Simulation summary

At the rSCAN level, CuPN2 (I-42d) shows a calculated widest gap near the Fermi level of 2.148 eV and a calculated gap between filled and empty levels of 2.148 eV.